DFT results

r2SCAN+rVV10 gives BiSb3Te6 (Cm) an average on-site force constant of Bi of 72 N/m, an average on-site force constant of Sb of 67 N/m and an average on-site force constant of Te of 66 N/m.
r2SCAN+rVV10 predicts that ilmenite-type TlSbO3 (R-3) has an average on-site force constant of Tl of 53 N/m, an average on-site force constant of Sb of 577 N/m and an average on-site force constant of O of 222 N/m.
r2SCAN meta-GGA gives lithium tetrachlorogallate (P2$_{1}$/c) an average on-site force constant of Li of 21 N/m, an average on-site force constant of Ga of 242 N/m and an average on-site force constant of Cl of 88 N/m.
r2SCAN meta-GGA gives SnAlO$_{3}$ (P-31m) an average on-site force constant of Al of 323 N/m, an average on-site force constant of Sn of 381 N/m and an average on-site force constant of O of 264 N/m.
r2SCAN meta-GGA gives TaCo2B4 (Immm) an average on-site force constant of Ta of 412 N/m, an average on-site force constant of Co of 226 N/m and an average on-site force constant of B of 252 N/m.
r2SCAN meta-GGA predicts that ZnSr$_{2}$O$_{3}$ (C2/c) has an average on-site force constant of Sr of 119 N/m, an average on-site force constant of Zn of 200 N/m and an average on-site force constant of O of 135 N/m.
r2SCAN+rVV10 predicts that boron trichloride (P6$_{3}$/m) has an average on-site force constant of B of 360 N/m and an average on-site force constant of Cl of 152 N/m.
r2SCAN+rVV10 predicts that C$_{12}$H$_{6}$MnN$_{2}$O$_{4}$ (C2/c) has an average on-site force constant of Mn of 132 N/m, an average on-site force constant of C of 804 N/m, an average on-site force constant of O of 412 N/m, an average on-site force constant of N of 608 N/m and an average on-site force constant of H of 231 N/m.
r2SCAN meta-GGA gives NiY$_{6}$Si$_{2}$S$_{14}$ (P3) an average on-site force constant of Y of 119 N/m, an average on-site force constant of Ni of 80 N/m, an average on-site force constant of Si of 316 N/m and an average on-site force constant of S of 137 N/m.
r2SCAN+rVV10 predicts that RuCs$_{4}$O$_{4}$ (C2/m) has an average on-site force constant of Cs of 48 N/m, an average on-site force constant of Ru of 386 N/m and an average on-site force constant of O of 143 N/m.
r2SCAN+rVV10 gives Ge$_{2}$SeS (R3m) an average on-site force constant of Ge of 108 N/m, an average on-site force constant of Se of 122 N/m and an average on-site force constant of S of 103 N/m.
r2SCAN+U predicts that InVO$_{5}$P (P-1) has an average on-site force constant of In of 150 N/m, an average on-site force constant of V of 330 N/m, an average on-site force constant of P of 977 N/m and an average on-site force constant of O of 314 N/m.